Simulation summary

r2SCAN meta-GGA run on Ca3ScIn12 in P4/mmm finished: volume = 25 Å³ per atom
r2SCAN meta-GGA run on monoclinic ScPd8Bi2 intermetallic in C2/m finished: volume = 17 Å³ per atom
r2SCAN+rVV10 run on Pb2TmPaS6 in R3 finished: volume = 26 Å³ per atom
r2SCAN meta-GGA run on monoclinic lead mercury zinc fluoride PbHg2ZnF8 in P2/m finished: volume = 14 Å³ per atom